r²SCAN run on (Ta₂O₅)₀.₅₆₁(SiO₂)₀.₃₇₄(Al₂O₃)₀.₀₆₅ glass (remark: a learned potential made the glass) finished: static dielectric constant = 12.010
r²SCAN run on amorphous Mg70Zn27Ag3 (remark: a learned potential made the glass) finished: harmonic c_V at 100 K = 0.419 J/g·K, harmonic c_V at 150 K = 0.526 J/g·K, harmonic c_V at 200 K = 0.577 J/g·K, harmonic c_V at 250 K = 0.604 J/g·K, harmonic c_V at 300 K = 0.620 J/g·K, harmonic c_V at 400 K = 0.636 J/g·K
r²SCAN+rVV10 run on Ge₃₄Te₃₇Se₂₉ glass (at.%) (remark: a learned potential made the glass) finished: harmonic c_V at 500 K = 0.259 J/g·K, harmonic c_V at 600 K = 0.260 J/g·K
r²SCAN+rVV10 run on Al₀.₉₄Si₀.₀₆O₀.₉₆₆N₀.₃₇₆ glass (remark: a learned potential made the glass) finished: average Al Born effective charge Z* = 2.70 e, average N Born effective charge Z* = -2.23 e, average O Born effective charge Z* = -1.94 e, average Si Born effective charge Z* = 3.06 e
HSE06 run on Si₃₆.₃₆N₁₈.₁₈O₄₅.₄₅ glass (at.%), substitutional carbon impurity at the oxygen site (CO) (remark: this method missed its lab check in oxides; a learned potential made the glass; HSE06 spreads holes too much in silica) finished: standard deviation over sites of the vertical charge transition level above the VBM, charge +2 to +1 = 0.50 eV, standard deviation over sites of the vertical charge transition level above the VBM, charge +1 to 0 = 0.74 eV, standard deviation over sites of the vertical charge transition level above the VBM, charge 0 to -1 = 0.47 eV, standard deviation over sites of the vertical charge transition level above the VBM, charge -1 to 0 = 0.82 eV, standard deviation over sites of the vertical charge transition level above the VBM, charge -2 to -1 = 0.58 eV
r²SCAN run on amorphous Si80Al20 oxynitride with 32% N (remark: a learned potential made the glass) finished: energy of formation (E_form) = -2.260 eV atom⁻¹
r²SCAN+rVV10 run on (ZrO₂)₀.₄₄₄(HfO₂)₀.₃₂₁(Nb₂O₅)₀.₁₄₂(Y₂O₃)₀.₀₉₃ glass (remark: a learned potential made the glass; this method failed its lab check; its conductivities tend to be low) finished: thermal conductivity (Allen-Feldman, 100 K) = 0.445 W m-1 K-1, thermal conductivity (Allen-Feldman, 150 K) = 0.631 W m-1 K-1, thermal conductivity (Allen-Feldman, 200 K) = 0.767 W m-1 K-1, thermal conductivity (Allen-Feldman, 250 K) = 0.863 W m-1 K-1, thermal conductivity (Allen-Feldman, 400 K) = 1.02 W m-1 K-1, thermal conductivity (Allen-Feldman, 500 K) = 1.06 W m-1 K-1
r²SCAN+rVV10 run on Al₀.₇Hf₀.₁₃Si₀.₀₉La₀.₀₈O₁.₄₄₇N₀.₁₀₉ glass (remark: a learned potential made the glass) finished: average Al Born effective charge Z* = 2.77 e, average Hf Born effective charge Z* = 4.51 e, average La Born effective charge Z* = 4.00 e, average N Born effective charge Z* = -2.26 e, average O Born effective charge Z* = -2.00 e, average Si Born effective charge Z* = 3.16 e
r²SCAN+rVV10 run on Al₀.₅₂B₀.₄₈O₁.₀₁₈N₀.₃₂₁ glass (remark: a learned potential made the glass) finished: harmonic c_V at 100 K = 0.242 J/g·K, harmonic c_V at 150 K = 0.414 J/g·K, harmonic c_V at 200 K = 0.571 J/g·K, harmonic c_V at 250 K = 0.707 J/g·K, harmonic c_V at 300 K = 0.821 J/g·K, harmonic c_V at 400 K = 0.993 J/g·K
r²SCAN+rVV10 run on (TiO₂)₀.₅₄₉(Ta₂O₅)₀.₁₄₃(HfO₂)₀.₀₈(TeO₂)₀.₂₂₉ glass (remark: a learned potential made the glass) finished: harmonic c_V at 100 K = 0.172 J/g·K, harmonic c_V at 150 K = 0.257 J/g·K, harmonic c_V at 200 K = 0.324 J/g·K, harmonic c_V at 250 K = 0.374 J/g·K, harmonic c_V at 300 K = 0.412 J/g·K, harmonic c_V at 400 K = 0.462 J/g·K
r²SCAN+rVV10 run on amorphous Bi28Te72 oxide (remark: a learned potential made the glass) finished: material density = 6.324 g/cc, tensile modulus = 40.632 GPa, average cation coordination = 4.493, average bond length d_avg = 2.103 angstrom, formation energy relative to the pure elements = -1.173 eV atom⁻¹
r²SCAN+rVV10 run on (In₂O₃)₀.₄₀₃(ZnO)₀.₂₈₈(MgO)₀.₂₇₃(Ga₂O₃)₀.₀₃₆ glass (remark: a learned potential made the glass) finished: material density = 6.05 g/cc
r²SCAN+rVV10 run on Si₀.₅₇Zr₀.₂₂Mg₀.₂₁O₁.₆₅₉N₀.₀₈₇ glass (remark: a learned potential made the glass) finished: material density = 3.29 g/cc
r²SCAN+rVV10 run on C₇₅H₂₅ glass (mass density 1.807 g cm⁻³) (remark: a learned potential made the glass) finished: harmonic c_V at 500 K = 1.48 J/g·K, harmonic c_V at 600 K = 1.69 J/g·K
r²SCAN+rVV10 run on amorphous Ta43Zr43Y14 oxide (remark: a learned potential made the glass) finished: harmonic c_V at 500 K = 0.425 J/g·K, harmonic c_V at 600 K = 0.440 J/g·K
r²SCAN+rVV10 run on (La₂O₃)₀.₃₈₈(Al₂O₃)₀.₃₃₆(HfO₂)₀.₂₇₆ glass (remark: a learned potential made the glass) finished: Cahill minimum lattice thermal conductivity at 300 K = 0.88 W m-1 K-1, high-temperature k_min from the Cahill model = 0.97 W m-1 K-1, compressional wave velocity = 4.98 km/s, transverse sound velocity = 2.60 km/s